DFT results

We ran MGGAC on Cs2UO2Cl4 in C2/m (+1.5% biaxial strain in the (001) plane) (remark: doubtful) and found that its harmonic average of the effective mass of holes over crystal directions is 5.734 m₀.
When C5H5ClIN in P2_1/m is calculated with rVV10 (remark: doubtful), the harmonic average of the effective mass of holes over crystal directions is 2.909 m₀.
We ran DFT (r2SCAN) on Sc2O3 in C2/m (+1.2% shear strain between [001] and [010]) and found that its harmonic average of the effective mass of holes over crystal directions is 2.475 m₀, its E(ε) − E(0) is 0.383 meV/atom and its shearing stress is 0.839 GPa.
When Sc3SbIn2F14 in Imm2 (at 15 GPa) is calculated with DFT-PBEsol, the harmonic average of the effective mass of holes over crystal directions is 3.552 m₀.
When CaMgPb2P4 (calcium magnesium lead phosphide) in I-4 is calculated with DFT (LDA), the harmonic average of the effective mass of holes over crystal directions is 0.233 m₀.
We ran r²SCAN+D4 on C6H8B2O4 in P-1 (under biaxial strain of +2.4% in the (010) plane, other dimensions fixed) (remark: doubtful) and found that its harmonic average of the effective mass of holes over crystal directions is 1.875 m₀.
When Au1 C1 Cl1 Se1 in Cmcm is calculated with r²SCAN+D3(BJ), the harmonic average of the effective mass of holes over crystal directions is 1.109 m₀.
We ran DFT (r2SCAN) on Cs3AsO4 in Imm2 (remark: doubtful) and found that its harmonic average of the effective mass of holes over crystal directions is 4.540 m₀.
When strontium metatantalate in P4/mmm (under biaxial strain of +2% in the (001) plane) is calculated with MN12-L (remark: doubtful), the harmonic average of the effective mass of holes over crystal directions is 1.696 m₀.
We ran DFT (r2SCAN) on B2 C1 S1 in I-42d and found that its harmonic average of the effective mass of holes over crystal directions is 0.326 m₀.
When post-aragonite barium carbonate is calculated with DFT-PBEsol (remark: doubtful), the harmonic average of the effective mass of holes over crystal directions is 2.023 m₀.
We ran DFT-PBEsol on Sr2PbSb2 (strontium lead antimonide) in Cmc2_1 (remark: doubtful: the gap is so narrow that the bands may be inverted) and found that its harmonic average of the effective mass of holes over crystal directions is 0.283 m₀.
When CSe2 in Pa-3 (at 1.5 GPa) is calculated with DFT (LDA), the harmonic average of the effective mass of holes over crystal directions is 0.922 m₀.
We ran SCC-DFTB+LJ (tight binding) on C28H30O2S2 in P-1 (remark: doubtful) and found that its harmonic average of the effective mass of holes over crystal directions is 6.643 m₀.
When Rb2AsSiH in P21/m is calculated with DFT-PBEsol, the harmonic average of the effective mass of holes over crystal directions is 0.435 m₀, the G_VRH is 8.85 GPa, the VRH-averaged elastic modulus E is 23.51 GPa, the ν_VRH is 0.328 and the longitudinal wave speed cL in a polycrystal is 3.194 km/s.
When Cs4HgP2 in R-3m is calculated with DFT (r2SCAN), the harmonic average of the effective mass of holes over crystal directions is 1.260 m₀.